First-principles data

Zn2BiBr (R-3m) | DFT-r2SCAN | theoretical band gap 0.0 eV